DFT results

Q: What does r²SCAN give for cleavage through a sheet of S on Al sites in the (111) plane of Al (space group Fm-3m) (3.63 S per nm² or 1 per 4 primitive cells of the plane, neutral cell, cut between atomic planes 2.30 Å apart)?
A: The traction (at a rigid opening of 2.2 Å) is 1.84 GPa.

Q: What does r²SCAN give for (111) cleavage through a layer of interstitial H in copper (space group Fm-3m) (1 H per 3 primitive in-plane unit cells (planar density 6.03 × 10¹⁴ cm⁻²), electrically neutral cell, fracture plane between layers initially 2.06 Å apart)?
A: The traction (at a rigid opening of 0.25 Å) is 16.6 GPa, the traction (at a rigid opening of 0.45 Å) is 19.3 GPa, the traction (at a rigid opening of 0.65 Å) is 18.0 GPa, the traction (at a rigid opening of 0.9 Å) is 14.5 GPa, the traction (at a rigid opening of 1.4 Å) is 8.12 GPa and the traction (at a rigid opening of 2.2 Å) is 2.45 GPa.

Task: estimate the r²SCAN result for cleavage along a (0001) plane doped with Be at Ru sites in ruthenium (space group P63/mmc) (1 Be per 4 primitive in-plane unit cells (planar density 3.95 × 10¹⁴ cm⁻²), electrically neutral cell, fracture plane between layers initially 2.13 Å apart).
Answer: traction (at a rigid opening of 2.2 Å) 7.15 GPa

Task: estimate the PBEsol result for cleavage along a (110) plane doped with Ge at Fe sites in iron (space group Im-3m) (1 Ge per 4 primitive in-plane unit cells (planar density 4.55 × 10¹⁴ cm⁻²), electrically neutral cell, fracture plane between layers initially 1.97 Å apart).
Answer: traction (at a rigid opening of 0.25 Å) 27.6 GPa, traction (at a rigid opening of 0.45 Å) 34.6 GPa, traction (at a rigid opening of 0.53 Å) 35.1 GPa, traction (at a rigid opening of 0.65 Å) 34.3 GPa, traction (at a rigid opening of 0.9 Å) 29.3 GPa and traction (at a rigid opening of 1.4 Å) 17.3 GPa